DFT results

Compound	Space group	Theory	Result
Ag₆PuF₁₂	R3̄	DFT (r2SCAN)	m(Ag) -0.22 Bohr magnetons; m(Pu) 3.48 Bohr magnetons
ZrFe₂Pd₈	C2/m	DFT (r2SCAN)	m(Zr) -0.12 Bohr magnetons; m(Fe) 3.46 Bohr magnetons
CoPt8	I4/mmm	DFT (r2SCAN)	m(Co) 2.35 Bohr magnetons
Li₄VCl₆F	R3m	r2SCAN+U	m(V) 1.76 Bohr magnetons
Li₂NpF₈	I4/mmm	r2SCAN+U	m(Np) 0.95 Bohr magnetons
Tl₃Mn₂VTe₆	C2/m	r2SCAN+rVV10	m(Mn) 4.15 Bohr magnetons; m(V) 2.31 Bohr magnetons
Co₄NiPt	P6/mmm	DFT (r2SCAN)	m(Co) 2.10 Bohr magnetons; m(Ni) 0.84 Bohr magnetons; m(Pt) 0.38 Bohr magnetons
Fe2Pt9Ag	P4/mmm	DFT (r2SCAN)	m(Fe) 3.55 Bohr magnetons
Y2NbMnSi2	P-4m2	DFT (r2SCAN)	m(Y) 0.11 Bohr magnetons; m(Nb) -0.42 Bohr magnetons; m(Mn) 3.36 Bohr magnetons; m(Si) -0.06 Bohr magnetons
SnVF₄	Cmmm	r2SCAN+U	m(V) 2.26 Bohr magnetons
Sr₂Ni₃RhGe₄	P4̄m2	DFT (r2SCAN)	m(Rh) 0.13 Bohr magnetons
C16H10CuF6N2O2	P-1	r2SCAN+rVV10	m(Cu) 0.64 Bohr magnetons
Sr₄CmTi₅O₁₅	C2/m	r2SCAN+U	Cm local moment mCm 6.66 Bohr magnetons
Cs₂Co(SO₄)₂·6H₂O Tutton's salt	-	r2SCAN+U	m(Co) 2.65 Bohr magnetons
AgAu₂F₈	P2₁/c	DFT (r2SCAN)	m(Ag) 0.54 Bohr magnetons
Rh3ZnIn3	R-3m	DFT (r2SCAN)	m(Rh) 0.16 Bohr magnetons
Fe₆OF₁₁	Amm2	r2SCAN+U	m(O) 0.28 Bohr magnetons
Ga3Pu(BO3)4	C2	r2SCAN+U	m(Pu) 4.45 Bohr magnetons
Cs₃CeTh₂Se₆	C2/m	r2SCAN+rVV10	m(Ce) 1.13 Bohr magnetons; m(Th) 0.07 Bohr magnetons
SrMnO(BO3)	Pnma	r2SCAN+U	m(Mn) 3.29 Bohr magnetons
CuOsF6	P-31c	DFT (r2SCAN)	m(Cu) 0.43 Bohr magnetons; m(Os) 1.23 Bohr magnetons; m(F) 0.10 Bohr magnetons
Ba₂SrAg	Cmcm	DFT (r2SCAN)	m(Sr) 0.04 Bohr magnetons
Tl₄VSe₄	I4̄2m	r2SCAN+rVV10	m(V) 1.20 Bohr magnetons; m(Se) -0.06 Bohr magnetons
C₈H₁₂CuN₁₈O₆	P1̄	r2SCAN+rVV10	m(Cu) 0.68 Bohr magnetons